Calculated properties

Q: What does r2SCAN+rVV10 give for Cs3Ag2CaBr9 (P-3m1, #164)?
A: The hyperbolic bandwidth is 0.00 eV and the average interband ε₂ between 800 and 2500 nm is 7.2.

Task: estimate the r2SCAN+rVV10 result for SrNiBi2 (C2/m, #12).
Answer: hyperbolic bandwidth 0.00 eV and average interband ε₂ between 800 and 2500 nm 23

Task: estimate the r²SCAN result for AuSn3 (I-42m, #121).
Answer: hyperbolic bandwidth 0.00 eV and average interband ε₂ between 800 and 2500 nm 101

Task: estimate the r²SCAN result for SrNiSn (P4/nmm).
Answer: hyperbolic bandwidth 0.00 eV and average interband ε₂ between 800 and 2500 nm 14

Task: estimate the r²SCAN result for Cu3Zn (Pmmn).
Answer: hyperbolic bandwidth 0.00 eV and average interband ε₂ between 800 and 2500 nm 13

Q: What does r²SCAN give for Mg2AuBi (P4/mmm)?
A: The hyperbolic bandwidth is 0.00 eV and the average interband ε₂ between 800 and 2500 nm is 37.

Task: estimate the r²SCAN result for CaNi4P2 (P42/mnm, #136).
Answer: hyperbolic bandwidth 0.00 eV and average interband ε₂ between 800 and 2500 nm 42

Task: estimate the r²SCAN result for Au3In2Sb (Cmcm, #63).
Answer: hyperbolic bandwidth 0.00 eV and average interband ε₂ between 800 and 2500 nm 62

Q: What does r²SCAN give for Y3IrAu2 (P4/mmm, #123)?
A: The hyperbolic bandwidth is 0.00 eV and the average interband ε₂ between 800 and 2500 nm is 24.

Task: estimate the r²SCAN result for La2Ag2Ga (C2/m).
Answer: hyperbolic bandwidth 0.00 eV and average interband ε₂ between 800 and 2500 nm 40

Q: What does r²SCAN give for SrCa4Sn15 (P4/mmm)?
A: The hyperbolic bandwidth is 0.00 eV and the average interband ε₂ between 800 and 2500 nm is 93.

Q: What does r²SCAN give for Cu4Zn5Si (C2/m)?
A: The hyperbolic bandwidth is 0.00 eV and the average interband ε₂ between 800 and 2500 nm is 52.

Q: What does r²SCAN give for Pd5AuSb (P4/mmm)?
A: The hyperbolic bandwidth is 0.00 eV and the average interband ε₂ between 800 and 2500 nm is 25.

Task: estimate the r²SCAN result for Sc12Ni5In (Immm, #71).
Answer: hyperbolic bandwidth 0.00 eV and average interband ε₂ between 800 and 2500 nm 37

Task: estimate the r²SCAN result for ScIrGa4Al (P4/mmm).
Answer: hyperbolic bandwidth 0.00 eV and average interband ε₂ between 800 and 2500 nm 32

Task: estimate the r²SCAN result for Ca3Pd4In7 (C2/m, #12).
Answer: hyperbolic bandwidth 0.00 eV and average interband ε₂ between 800 and 2500 nm 51